DFT results

NaNO2 (space group Imm2), (010) surface, 10.8 Å film / r²SCAN / ionization energy: 6.60 eV
ordered Zr0.5Ti0.5O2 (space group I-4m2, #119), (100) slab, 3.9 Å slab / GGA-PBEsol / ionization energy: 7.19 eV
SnGeSTe (space group Cm, #8), (010) slab, 8.4 Å slab / WC / ionization energy: 4.71 eV
In2AlAs3 (space group I-4m2, #119), (100) slab, 8.4 Å slab / HSE06@PBE / ionization energy: 5.35 eV
ordered Hf0.5Ti0.5S2 (space group Pc, #7), (010) slab, 12.4 Å slab / GGA-PBE / ionization energy: 6.18 eV
PtNiO4 (space group C2/m, #12), atomically thin sheet, thickness 1 layer / vdW-DF-C09 / ionization energy: 7.49 eV
SnGeSSe (space group P21/m, #11), atomically thin sheet, thickness 1 layer / rev-vdW-DF2 / ionization energy: 4.96 eV
ordered Sc0.5Al0.5N (space group R3m, #160), (11-20) slab, 8.1 Å slab / vdW-DF-cx / ionization energy: 4.01 eV